At the RPBE on rescaled r²SCAN geometries level, interstitial hydrogen diffusion in NiSi2 (nickel disilicide) (Fm-3m) (remark: not checked against measurements; reaching this path from the most stable site may cost more) shows a migration barrier for diffusion in three dimensions (without zero-point energy) of 0.08 eV and a migration barrier for diffusion in three dimensions (with zero-point energy from r2SCAN) of 0.08 eV. At the GGA-PBEsol level, the band of the O-H stretch of weakly hydrogen-bonded OH bonded to Si (mixed with the O-H stretch of OH bonded to Si; the higher in wavenumber of 2 such; one mode per cell) at the reacting site after the step O-SiMe3* + AlMe3 → O-AlMe2* + SiMe4 (earlier: SiMe3(NMe2) binds at O-H and loses NMe2 as HNMe2) on (101)-oriented alpha-cristobalite SiO2 with 4.9 Q3 Si-OH surface sites per nm² (simulation cell of 1.6 nm²) (remark: the product may have lower forms) shows a mean length of the stretching bonds of 0.977 Å. At the HSE06 hybrid DFT level, the nitrogen-gallium pair (NO–GaZr) in m-zirconium oxide (charge +3, spin 1/2, on the O site with 3 Zr at a mean 2.09 Å, about C1 symmetry, nucleus: Zr with 7 O at 2.07 to 2.31 Å, 3.26 Å from the atom with the most spin) (remark: the isotropic part is numerically unsure by about 3 MHz; the isotropic part lacks core polarization) shows a principal ⁹¹Zr hyperfine value (smallest in size) of -14.0 MHz, a principal ⁹¹Zr hyperfine value (middle in size) of -14.4 MHz and a principal ⁹¹Zr hyperfine value (largest in size) of -23.9 MHz. At the HSE06 hybrid DFT level, the vacancy-indium pair (VZn–InZn) in ZnO (zinc monoxide) (lowest-energy structure taken separately for each charge) (remark: not checked against measurements) shows a relaxation volume (charge 0) of 7.8 Å³, a slope of the formation energy with tensile biaxial strain in the (001) plane (charge 0) of -133 meV/%, a slope of the formation energy with tensile strain under uniaxial stress along [100] (charge 0, minimum over orientations) of -41 meV/% and a slope of the formation energy with tensile strain under uniaxial stress along [100] (charge 0, maximum over orientations) of -34 meV/%. According to HSE06 on r²SCAN+rVV10 geometries, layered hexagonal AlN co-doped with 4.17 cat% Ca and 4.17 cat% Sn, held flat (fully relaxed Al44Ca2Sn2N48 supercell, one special quasi-random structure) (remark: not checked against measurements) has a highest filled level relative to the wurtzite phase's (aligned at the anions) of 0.79 eV and a lowest empty level relative to the wurtzite phase's (aligned at the anions) of 0.25 eV. At the harmonic transition-state theory on r²SCAN+rVV10//rev-vdW-DF2 level, the reaction Sc(MeCp)3* → Sc(MeCp)2* + (MeCp)* on Al/Sc-terminated Al3Sc(111) precovered with 15.3 Al per nm² (A = 2.03 nm²) (remark: the same calculation in rev-vdW-DF2 missed its lab check on clean surfaces' barriers; the surface itself rearranges; the barrier may be too high, as the path starts above the reactants' lowest state; only an estimate, as no saddle converged; may be too fast, as any rise to the separated fragments isn't counted) shows a log10 of the forward rate constant in s⁻¹ (200 °C) of 1.9, a log10 of the forward rate constant in s⁻¹ (300 °C) of 3.8 and a log10 of the forward rate constant in s⁻¹ (400 °C) of 5.2. At the r²SCAN-D4//ωB97X-D3(BJ) level, the gas-phase proton-transfer reaction SiH(CH3)(NH2)2 + NH3 → SiH(NH2)3 + CH4 shows a reaction enthalpy at 298 K of -70.9 kJ/mol. At the r2SCAN meta-GGA level, rhodium interstitial in amorphous Ga2O3 (averaged over the lowest-energy site in each cell) (remark: not checked against measurements; a learned potential made the glass) shows a transition level above valence band (+3/+2) of 0.89 eV and a transition level above valence band (+2/+1) of 1.60 eV. At the r²SCAN+rVV10//rev-vdW-DF2 level, the reaction AlI3* → AlI2* + I* on Al-terminated γ-TiAl(110) precovered with 8.8 Cl per nm² (1.37 nm² cell) (remark: the same calculation in rev-vdW-DF2 missed its lab check on clean surfaces' barriers; the surface itself rearranges; the layer rearranges into a higher form than its reference, and a lower one may exist; the layer has a lower arrangement that the search missed; the search may have missed a lower arrangement of the layer; may include a further rebuilding of the surface; the layer is metastable; the slab's lower magnetic state isn't used) shows an activation barrier from the adsorbed reactant of 0.66 eV. According to HSE06 ΔSCF, a C atom (bonded to 3 Si at 1.80 to 1.85 Å; 1.6 Å from the defect's centre; 0.9 Å into the 4H-SiC from the interface at the C face (000-1) of 4H-SiC) at interstitial H (charge -1; 0.5 Å into the amorphous SiO2 from the interface at the C face (000-1) of 4H-SiC) in a stack of nitrided SiO2/4H-SiC (polar faces) (remark: atoms' shifts narrowly missed their lab check; one small model of the interface; its carriers may lie in a trap of the stack's own; the H stays a proton, with its electrons on the stack's own atoms) has a core-level C 1s binding-energy shift (relative to the same atom without the defect) of -3.79 eV. According to LAK on r²SCAN geometries, cadmium-doped AlSb (F-43m) with a dopant concentration of 5.4×10²⁰ atoms/cm³ (3.12% of the aluminum replaced) (regular array of uncharged dopant atoms, r2SCAN+rVV10-optimized cell of the undoped host, spin-orbit effects omitted) (remark: not checked against measurements) has a band velocity relative to the undoped band's (corrected for the array's band folding, at the Fermi surface) of 0.97, a spectral weight kept by the unfolded band (at the Fermi surface) of 79 %, a share of the band on Cd (at the Fermi surface) of 3.8 % and a share of the band on the replaced atom before doping (at the Fermi surface) of 0.5 %. According to LAK ΔSCF on r²SCAN geometries, the metal atom (of those within 4 Å) whose 1s level changes most at an O vacancy (charge +2) in amorphous In-Ga-Zn oxide (In:Ga:Zn = 2:1:1) (remark: not checked against measurements; a learned potential made the glass; most sites include a lasting rearrangement of the glass) has a scatter (1σ) of the core-level Ga 2p binding-energy shift (over 5 sites where that is Ga) of 0.45 eV.